{"formula": "Ti2GeSi", "sg": "No. 38", "xc": "SCAN", "V/N [A^3/atom]": 17}
{"formula": "CaNiPN", "sg": "P4/nmm", "xc": "HSE03", "near-Fermi-level density of states (DOS, window half-width ≈ 0.2 eV) [states/eV per atom]": 0.303}
{"formula": "HfMoSi2C4", "sg": "P3m1", "xc": "PBEsol", "V/N [A^3/atom]": 12}
{"formula": "MgBi2F8", "sg": "C2/m", "xc": "MGGAC", "calculated E_g (direct) [eV]": 5.719}